Simulation summary

Q: What does r2SCAN give for Ag3Ga7Zn (C2/m, No. 12)?
A: The energy width ΔE of the hyperbolic window is 0.00 eV and the interband ε2 averaged over 800–2500 nm is 73.

Task: estimate the r2SCAN result for Al3CaPt2 (P6/mmm, No. 191).
Answer: energy width ΔE of the hyperbolic window 0.00 eV and interband ε2 averaged over 800–2500 nm 52

Q: What does r2SCAN give for In3Ga4Sn2 (P-1)?
A: The energy width ΔE of the hyperbolic window is 0.00 eV and the interband ε2 averaged over 800–2500 nm is 92.

Task: estimate the r2SCAN result for PdSn2Zr6 (P-62m, No. 189).
Answer: energy width ΔE of the hyperbolic window 0.00 eV and interband ε2 averaged over 800–2500 nm 30

Q: What does r2SCAN give for Au4Ga2ScY (R-3m, No. 166)?
A: The energy width ΔE of the hyperbolic window is 0.00 eV and the interband ε2 averaged over 800–2500 nm is 44.

Task: estimate the r2SCAN result for AuScZr (Pnma, No. 62).
Answer: energy width ΔE of the hyperbolic window 0.00 eV and interband ε2 averaged over 800–2500 nm 37

Task: estimate the r2SCAN result for In2MgNiRh4 (P4/mmm, No. 123).
Answer: energy width ΔE of the hyperbolic window 0.00 eV and interband ε2 averaged over 800–2500 nm 37

Q: What does r²SCAN+rVV10 give for IrLaSr2 (Amm2, No. 38)?
A: The energy width ΔE of the hyperbolic window is 0.00 eV and the interband ε2 averaged over 800–2500 nm is 32.